1. Li8SO3 in Pm-3m: PET-OMat-S+D3(BJ) (machine-learned potential) (remark: doubtful: the cell and its end members may not have kept one structure) enthalpy of mixing ΔH_mix from the Fm-3m end members Li2O and Li2S 108.5 meV per atom